| crystal | symmetry | system | method | density of electronic states g(E) within roughly 0.2 eV on either side of the Fermi level [states/eV per atom] |
|---|---|---|---|---|
| Ta₂NbS₆ | No. 162 | in the Ta₂CrS₆ lattice | r²SCAN+D3(BJ) | 0.550 |